First-principles data

Within ωB97M-V/SMD//B3LYP-D4, the aqueous cleavage of the Si-N bond of Si(NH2)2(OH)-NHSiH3 (a cluster model of silicon nitride) by F⁻ (6 further explicit waters, etchant at 1 mol/L, associative path) (remark: this method missed its lab check; ωB97M-V's Si-N barriers are far below those from measured etch rates) is found to have a Gibbs energy barrier at 25 °C (largest rise from the reactants or any minimum reached first) of 51.7 kJ/mol, a log10 of the Eyring rate per bond in s⁻¹ (25 °C, 1 mol/L of etchant) of 3.7 and a log10 of the second-order Eyring rate constant per bond in L mol⁻¹ s⁻¹ (25 °C, dilute limit) of 3.7.